compound, case, method, remark, result
bare (112̄0) face of AlN, "neutral As atom on N's site, 1.07 nm² supercell", RPBE//r²SCAN+rVV10, r2SCAN+rVV10 missed its lab check, "E_seg(5→1), negative when segregation is favoured -4.42 eV; segregation energy from the fifth atomic layer to the second atomic layer (negative if favourable) -0.73 eV; segregation energy from the fifth atomic layer to the third atomic layer, negative if favourable -0.42 eV; segregation energy from the fifth atomic layer to the fourth atomic layer (negative if favourable) -0.05 eV"
bare (112̄0) face of AlN, "neutral Sn atom on Al's site, 1.07 nm² supercell", rev-vdW-DF2//r²SCAN+rVV10, "r2SCAN+rVV10 missed its lab check; the reference has a trapped carrier, so it depends on that one's depth", "E_seg(5→1), negative when segregation is favoured -3.04 eV; segregation energy from the fifth atomic layer to the second atomic layer (negative if favourable) -0.68 eV; segregation energy from the fifth atomic layer to the third atomic layer, negative if favourable -0.54 eV; segregation energy from the fifth atomic layer to the fourth atomic layer (negative if favourable) -0.13 eV"
clean GaN(11-20), "neutral Sc atom on Ga's site, 1.14 nm² cell", rev-vdW-DF2//r²SCAN+rVV10, r2SCAN+rVV10 missed its lab check, "E_seg (atomic layer 5 → 1, negative = favorable) -0.65 eV; second-layer segregation energy relative to the fifth atomic layer (negative if favorable) -0.10 eV; segregation energy from the fifth to the third atomic layer (negative if favorable) -0.03 eV; energy change on moving the substituent from the fifth atomic layer to the fourth (negative if favourable) 0.03 eV"
bare (112̄0) face of AlN, "neutral S atom on N's site, 1.07 nm² supercell", rev-vdW-DF2//r²SCAN+rVV10, "r2SCAN+rVV10 missed its lab check; the reference has a trapped carrier, so it depends on that one's depth", "E_seg(5→1), negative when segregation is favoured -2.97 eV; segregation energy from the fifth atomic layer to the second atomic layer (negative if favourable) -1.28 eV; segregation energy from the fifth atomic layer to the third atomic layer, negative if favourable -0.67 eV; segregation energy from the fifth atomic layer to the fourth atomic layer (negative if favourable) -0.26 eV"